With PBEsol, we obtain for the point defect V_Zr⁰ (site 2 of 2) in zirconium gold tin carbide Zr4AuSnC2 (P-6m2, No. 187) (32-atom cell, chemical potentials of the pure elements) an E_f of 4.57 eV.

Calculations on the lithium barium strontium antimonide Li2BaSrSb2 (P-3m1, No. 164) with r²SCAN yield a me* of 0.40 m₀.

Calculations on intermetallic MnPd14Ag (P4/mmm, No. 123) with r2SCAN+rVV10 yield a density of states within about 0.4 eV of the Fermi energy of 1.155 states/eV per atom, a spin polarisation of the electronic states near the Fermi level of -19.03 % and a largest atomic spin magnetic moment of 4.300 μB.

With PBEsol, we obtain for the iridium nickel antimonide IrNi2Sb6 (P-31m, No. 162) a ΔEf of -0.24 eV atom⁻¹.

Calculations on ordered AlAs0.5Sb0.5 (R-3m, No. 166) with SCAN+rVV10 yield a density of states within about 0.4 eV of the Fermi energy of 0.340 states/eV per atom.

With HSE06, we obtain for Sn substituting for Ge (site 1 of 2) in Ge3Si5 (I-42m) (1 in 24) a calculated widest DOS gap near the Fermi level EF of 1.124 eV and a calculated electronic gap between occupied and empty levels of 1.124 eV.

Calculations on the manganese beryllium telluride MnBeTe2 (Cm, No. 8) with LDA (remark: not the ground state; doubtful: it includes the strain energy of another functional's geometry) yield a ΔEf of 0.10 eV atom⁻¹.

Calculations on intermetallic Ti5WRu6 (Immm, No. 71) with r²SCAN yield a ρ of 9.845 g/cm^3, an average nearest-neighbor distance ⟨dNN⟩ of 2.647 Å, a lattice parameter a of 4.342 Å, a b-axis lattice constant of 6.144 Å, a cell parameter along the c axis of 13.02 Å and an average distance between Ti and its 8 nearest neighbours of 2.658 Å.

With r²SCAN, we obtain for a (1 0 0) slab of calcium platinum aluminum silicide CaPt2AlSi (P4/nmm, No. 129) (t_film = 12.4 Å) a workfunction of 3.96 eV.

Calculations on intermetallic Au3CuIn (Pmmn, No. 59) with PBEsol yield an atomic volume of 17.9 A^3/atom.

With HISS, we obtain for the dysprosium nickel silicide DyNi2Si2 (I4/mmm, No. 139) a calculated electronic band gap of 0.00 eV.

Calculations on a (1 1 0) slab of hafnium platinum indium antimonide Hf2Pt2InSb (I-42d, No. 122) (t_film = 4.5 Å) with r2SCAN+D3(BJ) yield an ionization potential of 4.13 eV.

Calculations on the point defect W_V in Ti3VC2N2 (P4/mmm, No. 123) (on 1 of 4 sublattice sites) with r2SCAN+SOC yield a substitution energy of 1.32 eV.

Calculations on Sn4Cd2Te5S (Cmmm) with PET-OMat-S (machine-learned potential) yield an atomic volume of 30.7 A^3/atom.

Calculations on the point defect Pb_W in tungsten boride WB (C2/c, No. 15) (on 1 of 14 sublattice sites) with LDA yield a density of states within about 0.4 eV of the Fermi energy of 0.411 states/eV per atom.

With N12, we obtain for MgRhCo2C (Pmmm) a density of states within about 0.4 eV of the Fermi energy of 0.762 states/eV per atom, a spin polarisation of the electronic states near the Fermi level of -35.66 % and a largest atomic spin magnetic moment of 0.535 μB.